Simulation summary

MgZn2S3 in Cmc21
functional: PET-OMat-S (machine-learned potential)
lattice thermal conductivity at room temperature, averaged over x, y and z: 12.62 W/m-K
average lattice thermal conductivity of the isotopically pure crystal at room temperature: 13.02 W/m-K

Tl3BiSe3 in R3m
functional: r2SCAN
remark: doubtful
lattice thermal conductivity at room temperature, averaged over x, y and z: 0.251 W/m-K
lattice thermal conductivity perpendicular to the c axis at room temperature: 0.272 W/m-K
c-axis lattice thermal conductivity at room temperature: 0.210 W/m-K
average lattice thermal conductivity of the isotopically pure crystal at room temperature: 0.252 W/m-K

ScInAl2N4 in C2/m, +1.6% biaxial strain in the (100) plane
functional: PET-OMat-S (machine-learned potential)
lattice thermal conductivity at room temperature, averaged over x, y and z: 7.115 W/m-K
average lattice thermal conductivity of the isotopically pure crystal at room temperature: 7.118 W/m-K

fergusonite LuTaO4 in C2/c
functional: PET-OMAD-S (machine-learned potential)
lattice thermal conductivity at room temperature, averaged over x, y and z: 2.236 W/m-K
average lattice thermal conductivity of the isotopically pure crystal at room temperature: 2.237 W/m-K